1. Si-terminated TaSi$_{2}$(10$\bar{1}$2) with one Si atom in the surface plane replaced by Zr: r²SCAN+rVV10 on rescaled rev-vdW-DF2 geometries (remark: the same calculation in rev-vdW-DF2 missed its lab check on pure metals) substitution energy of Zr for Si relative to bulk Zr and bulk Si 0.91 eV, energy change on moving the impurity to this site from an equivalent site 4.2 Å below the surface -0.95 eV